DFT-PBE gives an isolated sheet of InBi2SbTe3Se3 an electron affinity of 4.73 eV. revTPSS predicts that Si (1 1 0) (H-capped slab of thickness 9.6 Å) has an electron affinity of 3.75 eV. PBE+D3(BJ) predicts that GaInSb2 (11-20) in No. 156 (slab thickness = 8.9 Å) has an electron affinity of 3.81 eV. DFT-PBEsol gives polar orthorhombic ZrO2 (1 0 0) (slab thickness = 10.5 Å) an electron affinity of 3.79 eV. When ZrO2 (phase not stated) is measured, the electron affinity is 2.5 eV. DFT-PBE predicts that the (010) surface of Ga2GeSiO7 in Cm (4.1 Å film) has an electron affinity of 4.39 eV. DFT-PBE predicts that the (11-20) surface of Al2PSb in R3m (16.6 Å film) has an electron affinity of 4.22 eV. DFT-PBE predicts that the (010) surface of GaAl2AsSb2 in Imm2 (12.7 Å film) has an electron affinity of 4.26 eV. DFT-r2SCAN gives a (0 0 1)-oriented surface of moganite (SiO2) in No. 15 (slab thickness = 10.3 Å) an electron affinity of 4.40 eV. When SiO2 (amorphous) is measured, the electron affinity is 0.9 eV (298 K). DFT-PBE gives GeSiO4 (0 0 1) in No. 5 (slab thickness = 19.0 Å) an electron affinity of 5.41 eV. HSE06@PBE predicts that MgGeP2 (1 1 0) in No. 122 (slab thickness = 4.1 Å) has an electron affinity of 4.00 eV. rev-vdW-DF2 gives an isolated sheet of BiSn2Sb3Te8 in No. 6 (1 ML) an electron affinity of 4.48 eV. DFT-r2SCAN gives a (010) film of AuSe (about 8 Å thick, with Ag for the outermost Au) an electron affinity of 4.28 eV. DFT-PBEsol predicts that an isolated sheet of PtSnSeS3 (remark: doubtful) has an electron affinity of 4.69 eV. DFT-r2SCAN gives norsethite MgBaC2O6 (11-20) in No. 166 (slab thickness = 5.0 Å) an electron affinity of 2.11 eV. HSE06@PBE gives Pb2SSe (1 1 0) in No. 123 (slab thickness = 12.0 Å) an electron affinity of 3.07 eV. WC gives GaInAsBi (11-20) in No. 160 (slab thickness = 6.7 Å) an electron affinity of 4.32 eV. DFT-PBEsol gives the (11-20) surface of In2GaAs3 in P3m1 (8.4 Å film) an electron affinity of 4.00 eV. DFT-HSE06 predicts that CuAgS (1 0 0) in No. 63 (slab thickness = 7.8 Å) has an electron affinity of 3.79 eV. DFT (LDA) predicts that PbCsBr3 (1 0 0) in No. 140 (slab thickness = 15.9 Å) has an electron affinity of 3.91 eV. PBE+D3(BJ) gives the (11-20) surface of In4GaSb5 in R3m (7.0 Å film) an electron affinity of 4.30 eV. DFT-PBE predicts that ZnHgS2 (11-20) in No. 156 (slab thickness = 4.0 Å) has an electron affinity of 3.94 eV. DFT-PBEsol gives the (010) surface of ZrGeO4 in Cmmm (16.9 Å film) an electron affinity of 6.28 eV. DFT (LDA) gives an isolated sheet of GeSb2SeTe3 (remark: doubtful) an electron affinity of 4.41 eV. HSE06@PBE gives ZnS (0 0 1) in No. 136 (slab thickness = 15.2 Å) an electron affinity of 3.31 eV. When ZnS (zincblende, F-43m) is measured, the electron affinity is 3.9 eV.